[DFT (r2SCAN)] interstitial H near the pseudomorphic Al₀.₅Ga₀.₅N/GaN(0001) interface, 2.7 Å into GaN, measured from its Ga-face (0001) junction with Al₀.₅Ga₀.₅N (interface 1), N coordination 1 at defect charge +1, Ga coordination 3 at defect charge -1 (remark: one site in one model; its depth differs with its charge; the same calculation in HSE06 missed its lab check): spacing of the (q/q−1) and (q+1/q) charge transition levels, U_eff = ε(q/q−1) − ε(q+1/q), at q = 0 = -1.55 eV
[DD-PBE0] interstitial O in amorphous InGaZnO4 (cooled at 3 K/ps), at a site where it rests at charge 0 as a peroxide ion, with O bonded to Ga at 2.01 Å, In at 2.19 Å, In at 2.30 Å, and O bonded to Zn at 1.96 Å, In at 2.42 Å (remark: a learned potential made the glass; not checked against measurements, and a related check on crystals missed; a single hole may be bound too weakly; one site in one model): effective Hubbard correlation energy U of the defect = -0.42 eV
[hybrid DFT (HSE06)] substitutional nitrogen impurity (N_O) in amorphous In-Ga-Zn-O of composition In:Ga:Zn = 1:4:1, O site, d(Ga–O) = 1.85, 1.91, 2.01 Å in the defect-free cell (remark: a learned potential made the glass; not checked against measurements, and a related check on crystals missed; a single hole may be bound too weakly; one site in one model; includes a lasting rearrangement of the glass): effective Hubbard correlation energy U of the defect = -0.89 eV
[HISS] Ga vacancy near the interface of an Al₂SiO₅ layer on a GaN(0001) substrate, d = 4.1 Å from interface 2 into GaN, (0001̄) N-face of GaN abutting Al₂SiO₅, NN: 4 N (remark: one site in one model; the same calculation in HSE06 missed its lab check): spacing of the (q/q−1) and (q+1/q) charge transition levels, U_eff = ε(q/q−1) − ε(q+1/q), at q = 0 = 0.57 eV, spacing of the (q/q−1) and (q+1/q) charge transition levels, U_eff = ε(q/q−1) − ε(q+1/q), at q = -1 = 0.41 eV
[DFT (r2SCAN)] interstitial H near the interface of SiO2 on Si(001), 0.5 Å into the Si from interface 1, bonded to 2 Si at charge +1, bonded to 1 Si at charge -1 (remark: one site in one model; its depth differs with its charge; the same calculation in HSE06 missed its lab check): spacing of the (q/q−1) and (q+1/q) charge transition levels, U_eff = ε(q/q−1) − ε(q+1/q), at q = 0 = 0.16 eV
[TASK] Si vacancy near the Al₂O₃/4H-SiC(0001) interface, in 4H-SiC at a depth of 4.0 Å from its C-face (0001̄) interface with Al₂O₃ (no. 2), 4 C in the site's first shell (remark: one site in one model; the defect moves or rebonds away from this site; includes a wider rearrangement of the stack; involves a charge that breaks a bond of the interface's own; not converged with the cell's size; a broken-symmetry spin state; the same calculation in HSE06 missed its lab check): spacing of the (q/q−1) and (q+1/q) charge transition levels, U_eff = ε(q/q−1) − ε(q+1/q), at q = -1 = -2.13 eV, spacing of the (q/q−1) and (q+1/q) charge transition levels, U_eff = ε(q/q−1) − ε(q+1/q), at q = -2 = 2.97 eV
[TASK] interstitial O near the interface of SiO2 on GaN(1-100), 5.4 Å into the GaN from interface 1, bonded to 4 Ga at charge +2, bonded to 1 Ga + 1 N at charge 0 (remark: one site in one model; includes a wider rearrangement of the stack; the defect moves or rebonds away from this site; the same calculation in HSE06 missed its lab check): spacing of the (q/q−1) and (q+1/q) charge transition levels, U_eff = ε(q/q−1) − ε(q+1/q), at q = +1 = 0.07 eV
[TASK] interstitial O atom in the vicinity of the a-Al₂O₃/a-InGa₃Zn₂O₈ interface, 0.2 Å deep in the amorphous InGa₃Zn₂O₈ measured from interface #1, number of bonds: 1 to O for charge +2 e, 2 to Ga and 2 to Zn for charge -2 e (remark: one site in one model; the defect moves or rebonds away from this site; its depth differs with its charge; the same calculation in HSE06 missed its lab check): spacing of the (q/q−1) and (q+1/q) charge transition levels, U_eff = ε(q/q−1) − ε(q+1/q), at q = -1 = 0.46 eV
[HISS] oxygen interstitial near the interface between orthorhombic Hf₀.₅Zr₀.₅O₂(100) and amorphous SiO₂, 1.6 Å into the orthorhombic Hf0.5Zr0.5O2 from interface 2, bonded to 2 Hf + 1 O + 1 Zr at charge +2, bonded to 1 Hf + 2 Zr at charge -2 (remark: one site in one model; includes a wider rearrangement of the stack; the defect moves or rebonds away from this site; the same calculation in HSE06 missed its lab check): spacing of the (q/q−1) and (q+1/q) charge transition levels, U_eff = ε(q/q−1) − ε(q+1/q), at q = 0 = 1.84 eV, spacing of the (q/q−1) and (q+1/q) charge transition levels, U_eff = ε(q/q−1) − ε(q+1/q), at q = -1 = -1.30 eV
[DFT (r2SCAN)] V_O defect in the vicinity of the interface between HfO₂ and the Ga-terminated (001) surface of GaAs, 4.4 Å into the amorphous HfO2 from interface 2, the lower cation-terminated (001) face of GaAs against HfO2, at a site bonded to 3 Hf (remark: one site in one model; a lower structure may be missing; the same calculation in HSE06 missed its lab check): spacing of the (q/q−1) and (q+1/q) charge transition levels, U_eff = ε(q/q−1) − ε(q+1/q), at q = +1 = 0.25 eV
[DFT (r2SCAN)] N-for-O substitution in amorphous Ga-Zn oxide with 1 Ga to every 1 Zn, on a threefold-coordinated O site with Ga (1.86, 1.87 Å) and Zn (1.93 Å) neighbors in the pristine host (remark: a learned potential made the glass; not checked against measurements, and a related check on crystals missed; a single hole may be bound too weakly; one site in one model; the holes would rather be in the valence band): effective Hubbard correlation energy U of the defect = 1.06 eV
[TASK] Si vacancy near the SiO₂/4H-SiC(11̄00) interface, 1.1 Å from interface 2 inside the 4H-SiC, coordinated by 3 C and 1 O (remark: one site in one model; the defect moves or rebonds away from this site; the same calculation in HSE06 missed its lab check): spacing of the (q/q−1) and (q+1/q) charge transition levels, U_eff = ε(q/q−1) − ε(q+1/q), at q = +1 = 0.53 eV